Crystal & Case & Theory & Remark & Result \\
\hline
isolated neutral Ti–Hg atom pair & lowest electronic state found, interaction energy divided by the bare nuclear Coulomb repulsion & scalar-relativistic r2SCAN & not checked against measurements & screening function φ(0.3 Å) 0.117; screening function φ(0.35 Å) 0.0913; screening function φ(0.4 Å) 0.0715; screening function φ(0.45 Å) 0.0567; screening function φ(0.5 Å) 0.0457; screening function φ(0.6 Å) 0.0307 \\
free pair of neutral gallium atoms & lowest electronic state found, interaction energy divided by the bare nuclear Coulomb repulsion & scalar-relativistic r2SCAN & not checked against measurements & screening function φ(0.25 Å) 0.178; screening function φ(0.3 Å) 0.140; screening function φ(0.35 Å) 0.109; screening function φ(0.4 Å) 0.0844; screening function φ(0.45 Å) 0.0670; screening function φ(0.5 Å) 0.0544 \\
isolated neutral Ni–Rb atom pair & lowest electronic state found, interaction energy divided by the bare nuclear Coulomb repulsion & scalar-relativistic r2SCAN & not checked against measurements & screening function φ(0.6 Å) 0.0375; screening function φ(0.7 Å) 0.0252; screening function φ(0.8 Å) 0.0161; screening function φ(0.9 Å) 0.0105; screening function φ(1 Å) 0.00703; screening function φ(1.1 Å) 0.00476 \\
isolated neutral Te–Ba atom pair & lowest electronic state found, interaction energy divided by the bare nuclear Coulomb repulsion & scalar-relativistic r2SCAN & not checked against measurements & screening function φ(0.8 Å) 0.0152; screening function φ(0.9 Å) 0.0110; screening function φ(1 Å) 0.00802; screening function φ(1.1 Å) 0.00596; screening function φ(1.2 Å) 0.00451; screening function φ(1.3 Å) 0.00344 \\
free pair of neutral phosphorus atoms & lowest electronic state found, interaction energy divided by the bare nuclear Coulomb repulsion & scalar-relativistic r2SCAN & not checked against measurements & screening function φ(0.125 Å) 0.437; screening function φ(0.15 Å) 0.384; screening function φ(0.2 Å) 0.298; screening function φ(0.25 Å) 0.234; screening function φ(0.3 Å) 0.189; screening function φ(0.35 Å) 0.158 \\
isolated neutral Mo–Ag atom pair & lowest electronic state found, interaction energy divided by the bare nuclear Coulomb repulsion & scalar-relativistic r2SCAN & not checked against measurements & screening function φ(2.2 Å) -1.37e-05; screening function φ(2.4 Å) -8.28e-05 \\
isolated neutral Co–Ge atom pair & lowest electronic state found, interaction energy divided by the bare nuclear Coulomb repulsion & scalar-relativistic r2SCAN & not checked against measurements; r2SCAN's free Co atom has a configuration that isn't the lowest in CCSD(T) & screening function φ(0.9 Å) 0.0114; screening function φ(1 Å) 0.00766; screening function φ(1.1 Å) 0.00507; screening function φ(1.2 Å) 0.00329; screening function φ(1.3 Å) 0.00211; screening function φ(1.4 Å) 0.00130 \\
isolated neutral O–Ir atom pair & lowest electronic state found, interaction energy divided by the bare nuclear Coulomb repulsion & scalar-relativistic r2SCAN & not checked against measurements & screening function φ(0.2 Å) 0.217; screening function φ(0.25 Å) 0.167; screening function φ(0.3 Å) 0.130; screening function φ(0.35 Å) 0.101; screening function φ(0.4 Å) 0.0796; screening function φ(0.45 Å) 0.0638 \\
isolated neutral He–Ge atom pair & lowest electronic state found, interaction energy divided by the bare nuclear Coulomb repulsion & scalar-relativistic r2SCAN & not checked against measurements & screening function φ(2.2 Å) 0.000236; screening function φ(2.4 Å) 0.000112 \\
isolated neutral Mg–Se atom pair & lowest electronic state found, interaction energy divided by the bare nuclear Coulomb repulsion & scalar-relativistic r2SCAN & not checked against measurements & screening function φ(1.8 Å) 0.000110; screening function φ(2 Å) -0.000525; screening function φ(2.2 Å) -0.000783 \\
isolated neutral I–Ir atom pair & lowest electronic state found, interaction energy divided by the bare nuclear Coulomb repulsion & scalar-relativistic r2SCAN & not checked against measurements & screening function φ(0.4 Å) 0.0593; screening function φ(0.45 Å) 0.0464; screening function φ(0.5 Å) 0.0371; screening function φ(0.6 Å) 0.0248; screening function φ(0.7 Å) 0.0167; screening function φ(0.8 Å) 0.0113 \\
isolated neutral C–Al atom pair & lowest electronic state found, interaction energy divided by the bare nuclear Coulomb repulsion & scalar-relativistic r2SCAN & not checked against measurements & screening function φ(0.07 Å) 0.633; screening function φ(0.1 Å) 0.537; screening function φ(0.125 Å) 0.472; screening function φ(0.15 Å) 0.418; screening function φ(0.2 Å) 0.338; screening function φ(0.25 Å) 0.280 \\
an isolated pair of neutral C and Sb atoms & lowest electronic state found, the interaction energy over the bare nuclei's repulsion & scalar-relativistic r2SCAN & not checked against measurements & screening function φ(0.2 Å) 0.267; screening function φ(0.25 Å) 0.208; screening function φ(0.3 Å) 0.164; screening function φ(0.35 Å) 0.132; screening function φ(0.4 Å) 0.109; screening function φ(0.45 Å) 0.0906 \\
an isolated pair of neutral P and Nb atoms & lowest electronic state found, the interaction energy over the bare nuclei's repulsion & scalar-relativistic r2SCAN & not checked against measurements & screening function φ(0.2 Å) 0.253; screening function φ(0.25 Å) 0.193; screening function φ(0.3 Å) 0.152; screening function φ(0.35 Å) 0.123; screening function φ(0.4 Å) 0.101; screening function φ(0.45 Å) 0.0820 \\
an isolated pair of neutral Kr and W atoms & lowest electronic state found, the interaction energy over the bare nuclei's repulsion & scalar-relativistic r2SCAN & not checked against measurements & screening function φ(0.35 Å) 0.0828; screening function φ(0.4 Å) 0.0648; screening function φ(0.45 Å) 0.0514; screening function φ(0.5 Å) 0.0409; screening function φ(0.6 Å) 0.0257; screening function φ(0.7 Å) 0.0169 \\
an isolated pair of neutral Ni and Os atoms & lowest electronic state found, the interaction energy over the bare nuclei's repulsion & scalar-relativistic r2SCAN & not checked against measurements & screening function φ(0.8 Å) 0.0107; screening function φ(0.9 Å) 0.00698 \\
an isolated pair of neutral S and Rb atoms & lowest electronic state found, the interaction energy over the bare nuclei's repulsion & scalar-relativistic r2SCAN & not checked against measurements & screening function φ(1.8 Å) 0.000839; screening function φ(2 Å) 0.000128; screening function φ(2.2 Å) -0.000330; screening function φ(2.4 Å) -0.000614 \\
isolated neutral C–N atom pair & lowest electronic state found, interaction energy divided by the bare nuclear Coulomb repulsion & scalar-relativistic r2SCAN & not checked against measurements & screening function φ(0.6 Å) 0.0671; screening function φ(0.7 Å) 0.0350; screening function φ(0.8 Å) 0.0131; screening function φ(0.9 Å) -0.000892; screening function φ(1 Å) -0.00924 \\
isolated neutral Be–Sr atom pair & lowest electronic state found, interaction energy divided by the bare nuclear Coulomb repulsion & scalar-relativistic r2SCAN & not checked against measurements & screening function φ(0.35 Å) 0.153; screening function φ(0.4 Å) 0.126; screening function φ(0.45 Å) 0.104; screening function φ(0.5 Å) 0.0862; screening function φ(0.6 Å) 0.0615; screening function φ(0.7 Å) 0.0457 \\
an isolated pair of neutral He and Mo atoms & lowest electronic state found, the interaction energy over the bare nuclei's repulsion & scalar-relativistic r2SCAN & not checked against measurements & screening function φ(2.2 Å) 0.000692; screening function φ(2.4 Å) 0.000472; screening function φ(2.6 Å) 0.000322; screening function φ(2.8 Å) 0.000217; screening function φ(3 Å) 0.000143 \\
isolated neutral O–Ar atom pair & lowest electronic state found, interaction energy divided by the bare nuclear Coulomb repulsion & scalar-relativistic r2SCAN & not checked against measurements & screening function φ(1.4 Å) 0.00204; screening function φ(1.5 Å) 0.00159; screening function φ(1.6 Å) 0.00140; screening function φ(1.8 Å) 0.00148; screening function φ(2 Å) 0.000792; screening function φ(2.2 Å) 0.000365 \\
isolated neutral Be–Cl atom pair & lowest electronic state found, interaction energy divided by the bare nuclear Coulomb repulsion & scalar-relativistic r2SCAN & not checked against measurements & screening function φ(0.07 Å) 0.632; screening function φ(0.1 Å) 0.537; screening function φ(0.125 Å) 0.473; screening function φ(0.15 Å) 0.422; screening function φ(0.2 Å) 0.344; screening function φ(0.25 Å) 0.285 \\
isolated neutral Se–Mo atom pair & lowest electronic state found, interaction energy divided by the bare nuclear Coulomb repulsion & scalar-relativistic r2SCAN & not checked against measurements & screening function φ(0.7 Å) 0.0228; screening function φ(0.8 Å) 0.0161; screening function φ(0.9 Å) 0.0116; screening function φ(1 Å) 0.00830; screening function φ(1.1 Å) 0.00591; screening function φ(1.2 Å) 0.00418 \\
isolated neutral Ag–W atom pair & lowest electronic state found, interaction energy divided by the bare nuclear Coulomb repulsion & scalar-relativistic r2SCAN & not checked against measurements & screening function φ(0.4 Å) 0.0623; screening function φ(0.45 Å) 0.0484; screening function φ(0.5 Å) 0.0380; screening function φ(0.6 Å) 0.0246; screening function φ(0.7 Å) 0.0164; screening function φ(0.8 Å) 0.0109 \\